Formula & Space group & Case & Method & Remark & Result \\
\hline
Bi2MgO6 & P-42_1m & - & DFT-r2SCAN & - & bulk modulus 131 GPa \\
SnAg2S2Te & Cmc2_1 & ε_[100] = +0.5%, uniaxial & SCAN0 & - & theoretical smallest direct gap 1.993 eV \\
Zr5Rh4Co & P4/mmm & - & SevenNet-l3i5 (machine-learned potential) & - & formation energy -0.67 eV per atom \\
HgCaGe & P6_3/mmc & - & DFT (LDA) & - & density of states within about 0.2 eV of the Fermi level 0.179 states/eV per atom \\
moganite (silica) & C2/c & ε_[100] = +1.5%, uniaxial & DFT-r2SCAN & - & hole mass (harmonic mean over directions) 3.120 m_e; energy relative to the unstrained cell 0.454 meV/atom; uniaxial stress, positive in tension 1.201 GPa \\
In2AuIrLi4 & P-6m2 & - & mBEEF & doubtful & density of states within about 0.2 eV of the Fermi level 0.375 states/eV per atom \\
C6H28N6S6Ge2 & P-1 & - & DFT-r2SCAN & - & lowest optical phonon at the zone centre (negative if imaginary) 45.45 cm⁻¹; mean electronic relative permittivity 3.187; long-wavelength refractive index (mean over directions) 1.785 \\
Ti6Si2BC & C2/m & - & TM & doubtful: it includes the strain energy of another functional's geometry & formation energy -0.78 eV per atom \\
Bi2Cs & Fd-3m & - & DFT (LDA) & doubtful: the k-mesh, or the interpolation on it, may be too coarse & density of states within about 0.2 eV of the Fermi level 0.338 states/eV per atom \\
NbHf2TiO8 & Cm & ε_[001] = +2.4%, uniaxial & DFT-PBEsol & - & volume 13.1 Å³ per atom \\
PtNb3O8 & Cm & - & DFT-r2SCAN & - & mean distance from the Pt site to its 6 nearest neighbours 2.304 Å \\
Ca2V3O8 & C2/m & +0.75% biaxial strain in the (001) plane & DFT-HSE06 & - & lattice constant a 11.23 Å; lattice constant b 6.216 Å; lattice constant c 4.838 Å; density 3.819 g/cm³; mean distance to the nearest neighbour 1.908 Å; shortest distance from Ca to its first shell of neighbours 2.314 Å \\
TiPt2CoGe2 & P-6m2 & at 9 GPa & BLYP & - & density of states within about 0.2 eV of the Fermi level 0.899 states/eV per atom; spin polarisation near the Fermi level -2.99 %; largest spin moment on one atom 0.301 μB \\
In4CdPd & P4/mmm & - & DFT-HSE06 & - & theoretical band gap 0.00 eV \\
AuNa2K3O2Te & P-4m2 & - & DFT-PBEsol & without LO-TO splitting & highest zone-center phonon 601 cm⁻¹ \\
KCsS & Pnma & - & DFT-r2SCAN & - & density 3.221 g/cm³; mean distance to the nearest neighbour 3.288 Å; lattice constant a 8.628 Å; lattice constant b 5.178 Å; lattice constant c 9.418 Å; mean distance from the Cs site to its 11 nearest neighbours 3.795 Å \\